First-principles data

We ran r²SCAN on MgMn4Pd5 [Pmmm] and found that its electric field gradient Vzz at Mg is 0.48 ×10²¹ V/m², its quadrupole asymmetry parameter for magnesium is 0.75, its modulus of the magnesium nuclear quadrupole coupling e²Qq/h is 2.29 MHz and its max. NQR freq. (Mg) is 0.630 MHz.
We ran r²SCAN+rVV10 on SrHfSb2 [R-3m] and found that its average Bader charge of Sr is 1.37 e, its average Bader charge of Hf is 1.65 e and its average Bader charge of Sb is -1.51 e.
When Ti2MoZn [Fm-3m] is calculated with r²SCAN, the bulk elastic modulus is 155 GPa.
We ran r²SCAN+rVV10 on Cs2NpBr4Cl2 [C2/m] and found that its effective electron mass in the a direction is 6.2 mₑ and its electron mass parallel to the b-axis is 17 mₑ.
We ran r²SCAN+rVV10 on vacancy-ordered double perovskite Cs2TeCl6 [Fm-3m] and found that its me* (DOS) is 1.6 mₑ, its 300 K effective density of conduction-band states NC is 5.2e+19 cm⁻³, its gap to the next-higher conduction band is 0.76 eV, its mh* is 2.3 mₑ, its valence-band density-of-states effective mass is 8.7 mₑ and its effective valence band density of states (300 K) is 6.4e+20 cm⁻³.
We ran r²SCAN on BaIrSnGe [P4/nmm] and found that its R(450 nm) is 37 %, its R(550 nm) is 49 %, its R(633 nm) is 57 % and its R(650 nm) is 58 %.
When η-Ti4Fe2O is calculated with r²SCAN + SOC, the orbital contribution to the Fe magnetic moment with spins oriented along the a axis is 0.035 μ_B.
We ran r²SCAN on SrAu4Ga4 [P42/nmc] and found that its nearest-neighbour bond length d(Au–Ga) is 2.59 Å and its nearest-neighbour bond length d(Sr–Au) is 3.35 Å.
When HfZrTiNi2Pd2As4 [Pm] is calculated with r²SCAN, the plasma frequency ωp is 0.95 eV, the root-mean-square Fermi velocity is 1.95 ×10⁵ m/s, the ρ0 × λ is 117 ×10⁻¹⁶ Ω m², the lowest plasma frequency ωp is 0.72 eV, the largest principal plasma frequency is 1.09 eV and the product of bulk resistivity and mean free path (ρ0λ) along the optimal axis is 92.7 ×10⁻¹⁶ Ω m².
We ran r²SCAN on TiTaZn [Cmme] and found that its density of states at the Fermi level is 0.85 per eV per atom.
When Sc2CuSb4 [P-4m2] is calculated with r²SCAN, the wavelength of the reflectance dip is 570 nm and the dip reflectance is 52 %.
We ran r²SCAN on HfTiGe [I4/mmm] and found that its logarithmic volume derivative of the magnetic moment is 2.49 and its bulk modulus (K) is 135 GPa.
When Ba2SrBi2 [Ibam] is calculated with r²SCAN+rVV10, the average volume per atom is 46.0 Å³ per atom.
When Fe3Rh2Pt3 [Immm] is calculated with r²SCAN, the formation energy per atom is -0.24 eV/atom.
When Sc2MnGeSi [C2/m] is calculated with r²SCAN, the average atomic basin volume of scandium from Bader analysis is 11.9 Å^3, the average atomic basin volume of manganese from Bader analysis is 15.7 Å^3, the average atomic basin volume of germanium from Bader analysis is 27.3 Å^3 and the average atomic basin volume of silicon from Bader analysis is 20.8 Å^3.
We ran r²SCAN+rVV10 on Ag5Br4Cl2 [C2/m] and found that its Im ε_inter at ħω = 0.5 eV is 9.8, its Im ε_inter at ħω = 0.75 eV is 2.9, its Im ε_inter at ħω = 1 eV is 2.4, its Im ε_inter at ħω = 1.25 eV is 1.6, its Im ε_inter at ħω = 1.5 eV is 0.68 and its Im ε_inter at ħω = 2 eV is 0.27.